Computed values

crystal	case	method	remark	result
dissociation of adsorbed Ta(CH3)2Cl into Ta(CH3)2* and Cl* on Al-terminated Al3Ta(110)	-	harmonic transition-state theory on rev-vdW-DF2	this method missed its lab check on barriers	log10 k_f(200 °C) in s⁻¹ 7.8; log10 k_f(300 °C) in s⁻¹ 8.8; log10 k_f(400 °C) in s⁻¹ 9.4; lg(k_rev/s⁻¹) at 300 °C, site-normalised, unit coverages 9.6
CH2CO* dissociation into CH2* and CO* on Rh(211)	-	harmonic transition-state theory on optB88-vdW//rev-vdW-DF2	the same calculation in rev-vdW-DF2 missed its lab check on barriers	log10 k_f(200 °C) in s⁻¹ 11.4; log10 k_f(300 °C) in s⁻¹ 11.9; log10 k_f(400 °C) in s⁻¹ 12.3; lg(k_rev/s⁻¹) at 300 °C, site-normalised, unit coverages 3.1; log₁₀ of the surface reaction probability per collision from the gas phase at 300 °C 0.0
reaction Ti(N(CH3)2)3(Cp)* + H* → Ti(N(CH3)2)3* + CpH* on Al-terminated γ-TiAl(110)	-	harmonic transition-state theory on optB88-vdW//rev-vdW-DF2	the same calculation in rev-vdW-DF2 missed its lab check on barriers; the program warned about an electronic state; only an estimate, as no saddle converged	200 °C forward rate constant per site at unit coverages, log10(k/s⁻¹) -6.6; 300 °C forward rate constant per site at unit coverages, log10(k/s⁻¹) -3.1; 400 °C forward rate constant per site at unit coverages, log10(k/s⁻¹) -0.7; lg(k_rev/s⁻¹) at 300 °C, site-normalised, unit coverages -5.6
reaction Ru(dmpd)* + O* → Ru(CH3C(CH2)CHC(CH2)CH2)* + OH* on Ru(10-15)	dmpd: 2,4-dimethylpentadienyl	harmonic transition-state theory on optB88-vdW//rev-vdW-DF2	the same calculation in rev-vdW-DF2 missed its lab check on barriers	200 °C forward rate constant per site at unit coverages, log10(k/s⁻¹) -4.8; 300 °C forward rate constant per site at unit coverages, log10(k/s⁻¹) -1.7; 400 °C forward rate constant per site at unit coverages, log10(k/s⁻¹) 0.5; lg(k_rev/s⁻¹) at 300 °C, site-normalised, unit coverages 0.1
the reaction CH2NH2* → CH2NH* + H* on Si-terminated HfSi(210) (axes b < c < a)	-	harmonic transition-state theory on RPBE//rev-vdW-DF2	-	log10 k_f(200 °C) in s⁻¹ 3.9; log10 k_f(300 °C) in s⁻¹ 5.5; log10 k_f(400 °C) in s⁻¹ 6.6; lg(k_rev/s⁻¹) at 300 °C, site-normalised, unit coverages 4.5
the reaction CH3C(O)N* + O* → CH2C(O)N* + OH* on Cu(111)	-	harmonic transition-state theory on r²SCAN+rVV10//rev-vdW-DF2	the same calculation in rev-vdW-DF2 missed its lab check on barriers	200 °C forward rate constant per site at unit coverages, log10(k/s⁻¹) 1.0; 300 °C forward rate constant per site at unit coverages, log10(k/s⁻¹) 2.9; 400 °C forward rate constant per site at unit coverages, log10(k/s⁻¹) 4.3; lg(k_rev/s⁻¹) at 300 °C, site-normalised, unit coverages 8.3
the reaction Zn(C2H5)* + MoOF4* → Zn(C2H5)F* + MoOF3* on Mo(110)	-	harmonic transition-state theory on RPBE//rev-vdW-DF2	only an estimate, as no saddle converged	200 °C forward rate constant per site at unit coverages, log10(k/s⁻¹) 2.9; 300 °C forward rate constant per site at unit coverages, log10(k/s⁻¹) 4.7; 400 °C forward rate constant per site at unit coverages, log10(k/s⁻¹) 6.0; lg(k_rev/s⁻¹) at 300 °C, site-normalised, unit coverages 6.0
IrI_ads → Ir_ads + I_ads on the (111) surface of iridium	-	harmonic transition-state theory on r²SCAN+rVV10//rev-vdW-DF2	the same calculation in rev-vdW-DF2 missed its lab check on barriers	log10 k_f(200 °C) in s⁻¹ 8.2; log10 k_f(300 °C) in s⁻¹ 8.9; log10 k_f(400 °C) in s⁻¹ 9.4; lg(k_rev/s⁻¹) at 300 °C, site-normalised, unit coverages 10.0